At the r2SCAN level, FePt2Mn6 (space group C2/m) (remark: not the ground state) shows a DOS within ~0.2 eV of EF of 0.555 states/eV per atom, a spin polarisation of the electronic states near the Fermi level of -40.78 % and a max. atomic spin moment ms of 4.002 μB.

At the LDA level, tetragonal Cs2TlCl5 (space group I4mm, tetragonal) (remark: without LO-TO splitting) shows a maximum zone-center phonon frequency (no LO-TO splitting) of 280 cm⁻¹.

At the HSE06 level, rhombohedral AlB3As4 (space group R3m, rhombohedral) (+3% [1-100] uniaxial strain, lateral dimensions fixed) shows a computed lowest direct band-gap energy E_dir of 1.362 eV, a strain energy of 10.34 meV/atom and a σ_uniaxial (tensile > 0) of 6.877 GPa.

According to PBEsol, monoclinic CrHgTe4 (space group P2/m, monoclinic) has a ⟨d⟩ from the Hg site to its 4 NNs of 2.875 Å.

According to LDA, C2H12F6N6Ti (space group C2/m) (remark: doubtful: it includes the strain energy of another functional's geometry) has a formation energy of -1.45 eV/atom.

According to r2SCAN, triclinic In4Hf2GeO12 (space group P1, triclinic) has a density of 7.915 g/cm³, an average nearest-neighbour interatomic distance of 2.007 Å, a unit-cell edge length a of 6.055 Å, a lattice parameter b of 6.166 Å, a cell parameter along the c axis of 6.318 Å and a ⟨d⟩ from the Ge site to its 6 NNs of 2.034 Å.

According to r2SCAN, tetragonal SrAu4In2 (space group I4/mmm, tetragonal) has a formation energy of -0.50 eV/atom.

At the HSE06 level, hexagonal MoMnCu6 (space group P-6m2, hexagonal) (remark: not the ground state) shows a net magnetic moment μ of 0.59 μ_B/atom.